Simulation summary

Calculations on an O atom (bonded to 3 In and 1 Zn; 3.98 Å from the defect) at interstitial H (charge -1; as H on metal; nearest metals In at 1.9 Å, In at 2.0 Å, Ga at 2.7 Å, Ga at 2.8 Å and Zn at 3.0 Å) in a-InGaZnO4 obtained at a quenching rate of 3 K ps⁻¹ with r²SCAN (remark: not checked against measurements; a learned potential made the glass; usually not the lowest form at this charge; without the cell's charged background, about 0.2 eV higher per unit of positive charge; with the core hole its sign may differ) yield an O 1s BE shift (initial state only) vs. mean O BE of the defect-free film of -0.03 eV and a change in the atom's initial-state O 1s binding energy on introducing the defect of -0.09 eV.